Calculated properties

[Boltzmann equation in PET-MAD, on a structure that the potential relaxed and DFT didn't] BaSrLaSc2AlO8 in Pc, temperature: 300: average κL at 300 K (MLIP, BTE) = 2.14 W m-1 K-1, MLIP-BTE lattice thermal conductivity κL in the best-conducting direction at 300 K = 2.66 W m-1 K-1, lowest principal lattice thermal conductivity (LTC) at 300 K from a phonon BTE calculation with a machine learning potential (MLP) = 1.81 W m-1 K-1, lattice thermal conductivity anisotropy ratio κ_max/κ_min at 300 K (BTE, machine-learned potential) = 1.47, mean phonon thermal conductivity κph at 300 K for isotopically pure material (Boltzmann transport, machine-learned force field) = 2.14 W m-1 K-1, average phonon linewidth-to-frequency ratio at 300 K from the Boltzmann transport equation with a machine-learned interatomic potential = 3.10 %